First-principles data

| crystal | case | theory | remark | reaction energy from the separated reactants to the adsorbed products [eV] | energy of the separated products relative to the separated reactants [eV] | reaction energy for desorption of the gaseous product [eV] |
|---|---|---|---|---|---|---|
| hydroxylated m-ZrO2(-111) surface (4.5 bridging OH/nm²) | reaction O-H* + HfCl4 → O-HfCl3* + HCl, surface cell area 1.33 nm² | optB88-vdW//r2SCAN+rVV10 | not checked against measurements | -2.22 | -1.66 | 0.56 |